DFT results

Q: What does r²SCAN give for Pt_Si in 4H-silicon carbide (space group P6₃mc) (4H, q = +2, Si site (4 × C at 1.89–1.90 Å)) (remark: such values missed their lab check; the frozen core may make Si's shifts 10 to 20% too large)?
A: The mean initial-state Si 2p binding energy shift of 9 atoms at 3.1 Å from the defect centre, relative to the pristine crystal is 0.81 eV and the mean initial-state Si 2p binding energy shift of 2 atoms at 3.2 Å from the defect centre, relative to the pristine crystal is 0.81 eV.